ordered AlSb0.125As0.875 (F-43m, No. 216), iron interstitial (Fe_i), ordered phase of the alloy | DD-RSH-CAM | nearest-neighbour Fe–As distance, charge state +2: 2.51 angstrom | nearest-neighbour Fe–Al distance, charge state +1: 2.61 angstrom